Computed values

G₀W₀@r2SCAN (with r2SCAN's spin-orbit coupling added) predicts that 3R-MoS2 has a calculated G0W0+SOC direct band gap of 2.02 eV and a lowest direct bandgap relative to the fundamental bandgap (one-shot GW with spin-orbit interaction) of 0.65 eV.
G₀W₀@r2SCAN (with r2SCAN's spin-orbit coupling added) gives AgCd2AlSe4 (I-42m) a calculated G0W0+SOC direct band gap of 2.00 eV and a lowest direct bandgap relative to the fundamental bandgap (one-shot GW with spin-orbit interaction) of 0.00 eV.
G₀W₀@r2SCAN (with r2SCAN's spin-orbit coupling added) gives rock-salt PbSe (Fm-3m) a calculated G0W0+SOC direct band gap of 0.32 eV and a lowest direct bandgap relative to the fundamental bandgap (one-shot GW with spin-orbit interaction) of 0.00 eV.
G₀W₀@r2SCAN (with r2SCAN's spin-orbit coupling added) predicts that chalcopyrite AgAlSe2 (I-42d) has a calculated G0W0+SOC direct band gap of 2.57 eV and a lowest direct bandgap relative to the fundamental bandgap (one-shot GW with spin-orbit interaction) of 0.00 eV.
G₀W₀@r2SCAN (with r2SCAN's spin-orbit coupling added) gives rhombohedral BiZnO3 (R3) a calculated G0W0+SOC direct band gap of 2.26 eV and a lowest direct bandgap relative to the fundamental bandgap (one-shot GW with spin-orbit interaction) of 0.72 eV.
G₀W₀@r2SCAN (with r2SCAN's spin-orbit coupling added) gives tetragonal TlInTe2 (I4/mcm) a calculated G0W0+SOC direct band gap of 1.20 eV and a lowest direct bandgap relative to the fundamental bandgap (one-shot GW with spin-orbit interaction) of 0.11 eV.
G₀W₀@r2SCAN (with r2SCAN's spin-orbit coupling added) predicts that triclinic AgZn3InS5 (P1) has a calculated G0W0+SOC direct band gap of 2.60 eV and a lowest direct bandgap relative to the fundamental bandgap (one-shot GW with spin-orbit interaction) of 0.00 eV.
G₀W₀@r2SCAN (with r2SCAN's spin-orbit coupling added) gives hexagonal Ba3As2P (P-62m) a calculated G0W0+SOC direct band gap of 1.46 eV and a lowest direct bandgap relative to the fundamental bandgap (one-shot GW with spin-orbit interaction) of 0.23 eV.
G₀W₀@r2SCAN (with r2SCAN's spin-orbit coupling added) gives tetragonal KAg2SbS4 (I-42m) a calculated G0W0+SOC direct band gap of 2.31 eV and a lowest direct bandgap relative to the fundamental bandgap (one-shot GW with spin-orbit interaction) of 0.94 eV.
G₀W₀@r2SCAN (with r2SCAN's spin-orbit coupling added) gives tetragonal AgZn2AlTe4 (I-42m) a calculated G0W0+SOC direct band gap of 2.12 eV and a lowest direct bandgap relative to the fundamental bandgap (one-shot GW with spin-orbit interaction) of 0.00 eV.
G₀W₀@r2SCAN (with r2SCAN's spin-orbit coupling added) gives monoclinic Ta3NbV4O20 (Pm) a calculated G0W0+SOC direct band gap of 3.88 eV and a lowest direct bandgap relative to the fundamental bandgap (one-shot GW with spin-orbit interaction) of 0.04 eV.
G₀W₀@r2SCAN predicts that orthorhombic C3S2 (Cmce) has a calculated G0W0+SOC direct band gap of 3.63 eV and a lowest direct bandgap relative to the fundamental bandgap (one-shot GW with spin-orbit interaction) of 0.07 eV.